Simulation summary

HSE12s gives Co2TaSi2 (I4/mmm) a calculated energy band gap of 0.00 eV.

M06 predicts that InAl3AsSb3 (Cm) (+1% biaxial strain in the (001) plane) has a calculated energy band gap of 1.41 eV.

hybrid DFT (HSE06) predicts that ordered In0.25Al0.75As (P-43m) has a calculated energy band gap of 2.20 eV.

AM05 gives NiAl4Si (P4/mmm) (lattice parameters set to PtAl4Si values) a calculated energy band gap of 0.00 eV.

r²SCAN0 predicts that Ga3BP4 (R3m) has a calculated energy band gap of 2.46 eV.

hybrid DFT (HSE06) gives Ga3B4P7 (R3m) a calculated energy band gap of 0.96 eV.

hybrid DFT (HSE06) predicts that Nb2CSb (P6_3/mmc) (lattice parameters set to Hf2CSb values) has a calculated energy band gap of 0.00 eV.

hybrid DFT (HSE06) predicts that ordered Hf1.5Ti0.5Rh (P4mm) (-1.5% (001) biaxial strain) has a calculated energy band gap of 0.00 eV.

BEEF-vdW gives MgRhCuGa (F-43m) (lattice parameters set to MgRhPdGa values) a calculated energy band gap of 0.00 eV.

hybrid DFT (HSE06) predicts that TiPtCuIn (F-43m) has a calculated energy band gap of 0.00 eV.

DD-RSH-CAM predicts that MgHgTe2 (I-42d) (at 3 GPa) has a calculated energy band gap of 2.03 eV.

SCAN+rVV10 predicts that ScSbCo2O6 (R3) (remark: not the ground state) has a calculated energy band gap of 1.64 eV.